[r²SCAN+rVV10] MnPtSe4 in C2/m: avg. distance from Se to its 3 NNs = 2.510 Å
[DFT (PBEsol)] FeMoCoPt in P4/nmm, 1/1 SL: total magnetic moment per atom = 0.91 μB/atom
[AM05] chalcopyrite copper indium disulfide in I-42d: calculated band-gap energy = 0.23 eV [lab value: band gap 1.53 eV (chalcopyrite)]
[r²SCAN+D3(BJ)] Sn4S4Se3Te in P3m1: electronic density of states near the Fermi level (within about 0.4 eV) = 0.157 states/eV per atom
[AM05] SrCaAgMg in Pm, 1 + 1 superlattice: electronic density of states near the Fermi level (within about 0.4 eV) = 0.774 states/eV per atom
[DFT (PBEsol)] Ni2Pd2Au in Pmmm, 1 + 1 superlattice: cell volume per atom = 13.5 Å³/atom
[SOGGA] HfZrCdC in Amm2, 1/1 SL: electronic density of states near the Fermi level (within about 0.4 eV) = 0.422 states/eV per atom
[rSCAN] HfSiC2 in Pmc2_1 (remark: doubtful: it includes the strain energy of another functional's geometry): formation enthalpy = -0.30 eV atom⁻¹
[r2SCAN meta-GGA] FePtMn2Co2Ni2 in Amm2, 1/1 SL: electronic density of states near the Fermi level (within about 0.4 eV) = 0.732 states/eV per atom, spin polarisation of the electronic states near the Fermi level = -45.94 %, largest atomic spin magnetic moment = 3.520 μB
[PET-OMAD-S (machine-learned potential)] TiTaRe2Mo2 in Pm, 2/2 SL: formation enthalpy = -0.09 eV atom⁻¹
[PBEsol+DMFT] Cu3FeSe2S2 in Cmm2, 1 + 1 superlattice: largest long-lived d-shell local moment in the paramagnetic state = 2.237 μB, max. d-shell μ_inst = 2.616 μB
[BEEF-vdW] TiNbAl2 in P4/mmm, 3 + 3 superlattice: elastic stiffness coefficient c11 = 266.6 GPa, elastic stiffness coefficient c12 = 49.86 GPa, elastic stiffness coefficient c13 = 87.85 GPa, elastic stiffness coefficient c33 = 200.1 GPa, elastic stiffness coefficient c44 = 113.0 GPa
[PET-MAD-S 1.6 (machine-learned potential)] Sc2SeSF2 in P4mm, 1/1 SL: bulk elastic modulus = 108 GPa
[LAK] YCoFeGe2 in I-4m2: formation enthalpy = -0.23 eV atom⁻¹
[HSE06 hybrid DFT] Ca2ZrSiO6 in P4/mmm, 2/2 SL: cell volume per atom = 11.6 Å³/atom
[r2SCAN meta-GGA] tetragonal yttrium orthoniobate in I4_1/a: energy at which optical absorption first reaches 10 per micrometre = 4.764 eV, reflectance (589 nm) = 14.52 %, refractive index at 589 nm = 2.232, imaginary part of the refractive index at 589 nm = 0.000, refractive index at 193 nm = 2.517
[r²SCAN+rVV10] BiSbNb2O8 in Cm, 1/1 SL: cell volume per atom = 13.6 Å³/atom
[rev-vdW-DF2] In2AlGaSe6 in R3m, 2/2 SL: formation enthalpy = -0.58 eV atom⁻¹
[HSE06 hybrid DFT] Pt6SnPb in Fm-3m, 1/1 SL: calculated band-gap energy = 0.00 eV
[HSE06 hybrid DFT] SrLiIn2Sn in I4mm: formation enthalpy = -0.45 eV atom⁻¹
[DFT-LDA] Ba2MoWO8 in I-4, 1/1 SL (remark: doubtful: it includes the strain energy of another functional's geometry): formation enthalpy = -2.94 eV atom⁻¹
[DFT (PBEsol)] Ta2CoAgCu4 in P2_1/m, 2/2 SL: cell volume per atom = 13.4 Å³/atom
[HSE06 hybrid DFT] Zn4S2TeSe in P222_1, 2/2 SL: cell volume per atom = 22.8 Å³/atom
[r²SCAN-L] TlRbLi2TeSe in P4mm, 1 + 1 superlattice: electron band mass = 0.52 m0
[OFR2] Ni2Au in P-3m1 (remark: doubtful: it includes the strain energy of another functional's geometry): formation enthalpy = 0.19 eV atom⁻¹
[DFT-LDA] zinc-blende scandium(III) nitride in F-43m: vL (polycrystal) = 7.846 km/s, S-wave velocity of the polycrystalline material = 3.554 km/s, θD^el = 497.1 K [lab value: ScN (Fm-3m): Debye temperature 721 K]
[DFT (PBEsol)] MgZnO2 in P4/nmm, 2 + 2 superlattice: cell volume per atom = 9.5 Å³/atom
[r2SCAN meta-GGA] Pd4Ag2ZnHg in Pmmm, 3 + 3 superlattice: electronic density of states near the Fermi level (within about 0.4 eV) = 0.231 states/eV per atom
[vdW-DF3-opt2] TaSe2 (tantalum(IV) selenide), 2D sheet, 2L, θ = 180°, Se atop Se: electron work function = 4.99 eV
[PET-OMAD-S (machine-learned potential)] BaSrAg4Pd2 in C2/m, 2/2 SL: bulk elastic modulus = 43 GPa
[DFT (PBEsol)] Ba2HgSn in P4/mmm: electronic density of states near the Fermi level (within about 0.4 eV) = 0.663 states/eV per atom
[DFT (PBEsol)] CaLaGa4 in F-43m: cell volume per atom = 20.5 Å³/atom